Calculations on MoNbS8W2 (No. 156) (-1% (0001) biaxial strain) with PBE+D3(BJ) yield a unit cell dimension a of 3.155 angstrom, a cell length c of 24.11 angstrom, a density of 6.496 g/cm³, an average nearest-neighbor distance of 2.412 angstrom, a shortest S–X distance (X in the first shell) of 2.400 angstrom and a longest S–neighbour distance in the first coordination sphere of 2.435 angstrom.
With DFT-LDA, we obtain for Hf2O12Si2SnZr (No. 5) (ε_[010] = -1%, uniaxial) a unit cell dimension a of 11.28 angstrom, a unit-cell parameter b of 12.51 angstrom, a cell length c of 5.938 angstrom, a density of 3.781 g/cm³, an average nearest-neighbor distance of 1.753 angstrom and a shortest Sn–X distance (X in the first shell) of 1.916 angstrom.
With GGA-PBE, we obtain for Co7Cu (No. 123) an E_form of 0.06 eV atom⁻¹.
With HSE, we obtain for ZrGeO4 (P21/c) a calculated minimum vertical band gap of 4.313 eV.